First-principles data

A B atom (in BCl2; bonded to 2 Cl, and to O of the surface) of the adsorbed product of the step O-H* + BCl3 → O-BCl2* + HCl on SiO2 (amorphous, 4.1 surface OH per nm²) (0.69 nm⁻² coverage) was studied in r²SCAN ΔSCF on r²SCAN+rVV10 geometries (remark: its lab check passed, but had no case like this; one small patch, and a learned potential made the glass; the surface is metastable, as it has a lower form; the product may have lower forms), where its binding energy E_b of the boron 1s level with respect to the vacuum level of the surface without adsorbates (calibrated to one measured line) equals 199.40 eV.